First-principles data

At the r2SCAN on HSE06 geometries level, Os replacing Mg (Os<sub>Mg</sub>) in MgO (charge -1, spin 1/2, about D4h symmetry) shows a net spin on all the Mg atoms of 0.06 electrons, a net spin on all the O atoms of 0.26 electrons and a net spin on all the Os atoms of 0.68 electrons. At the PBEsol on HSE06 geometries level, the Ta-Mg pair (Ta<sub>Zr</sub>–Mg<sub>Zr</sub>) in monoclinic ZrO<sub>2</sub> (charge state 0, total spin 1/2, approximate point group C1) (remark: this charge is never the stable one) shows a net spin on all the Mg atoms of 0.00 electrons, a net spin on all the O atoms of 1.04 electrons, a net spin on all the Ta atoms of 0.00 electrons and a net spin on all the Zr atoms of -0.04 electrons. According to DD-PBE0 on HSE06 geometries, Mg on Ti's site next to N on O's site in anatase TiO2 (space group I41/amd) (charge 0, spin 1/2, about Cs symmetry) has a net spin on all the Mg atoms of 0.00 electrons, a net spin on all the N atoms of 0.66 electrons, a net spin on all the O atoms of 0.36 electrons and a net spin on all the Ti atoms of -0.01 electrons.